Calculated properties

Sn<sub>2</sub>NiPd<sub>2</sub>Au (P3m1, trigonal); GGA-PBEsol; min. optical phonon freq. at Γ (imag. as negative): 58.48 cm-1
SrPdSb3 (I4mm); GGA-PBEsol; min. optical phonon freq. at Γ (imag. as negative): 44.49 cm-1
PbS2 (P4/nmm); PET-OMat-S (machine-learned potential); min. optical phonon freq. at Γ (imag. as negative): 22.14 cm-1
ordered HfSe<sub>0.75</sub>S<sub>0.25</sub> (C2, monoclinic); GGA-PBEsol; min. optical phonon freq. at Γ (imag. as negative): 105.1 cm-1
CuGeF<sub>4</sub> (C2/c, monoclinic); GGA-PBEsol; min. optical phonon freq. at Γ (imag. as negative): -121.4 cm-1
C8H10N2O3 (Cc), at 4 GPa; PET-OMat-S+D3(BJ) (machine-learned potential); min. optical phonon freq. at Γ (imag. as negative): 65.53 cm-1
Al<sub>2</sub>In (P-3m1, trigonal), -3% (0001) biaxial strain, out-of-plane dimension fixed; WC; min. optical phonon freq. at Γ (imag. as negative): 43.54 cm-1
IrRbCs<sub>2</sub>F<sub>6</sub> (I4/m, tetragonal); PET-OMat-S (machine-learned potential); min. optical phonon freq. at Γ (imag. as negative): 34.47 cm-1
ZnAuAs (P6<sub>3</sub>mc, hexagonal); GGA-PBEsol; min. optical phonon freq. at Γ (imag. as negative): 29.62 cm-1
InCu<sub>2</sub>Ca (R-3m, rhombohedral); MACE-MPA-0 (machine-learned potential); min. optical phonon freq. at Γ (imag. as negative): 41.77 cm-1
P<sub>2</sub>O<sub>2</sub>Se (I4/mmm, tetragonal); MACE-MPA-0 (machine-learned potential); min. optical phonon freq. at Γ (imag. as negative): -377.1 cm-1
IBrCl<sub>2</sub> (P-1, triclinic); rVV10; min. optical phonon freq. at Γ (imag. as negative): 42.69 cm-1
BiLa<sub>5</sub>Se<sub>4</sub> (I4/m, tetragonal); PET-OMat-S (machine-learned potential); min. optical phonon freq. at Γ (imag. as negative): 49.06 cm-1
Mg2ZrGeO6 (R3); rigid-ion Morse (force field); min. optical phonon freq. at Γ (imag. as negative): 200.2 cm-1
AgCu<sub>2</sub>Au (I-4m2, tetragonal); EAM (force field); min. optical phonon freq. at Γ (imag. as negative): 112.9 cm-1
Rh<sub>7</sub>Ir (Fm-3m, cubic); PET-MAD-S 1.6 (machine-learned potential); min. optical phonon freq. at Γ (imag. as negative): 113.2 cm-1